{"compound": "Pb₃SnO₄", "space_group": "I4mm", "method": "HSE06", "calculated smallest direct gap [eV]": 2.629}
{"compound": "CuFr₅O₂Te", "space_group": "P4/mmm", "system": "-3% biaxial strain in the (110) plane, other dimensions held", "method": "HSE06", "calculated smallest direct gap [eV]": 1.579}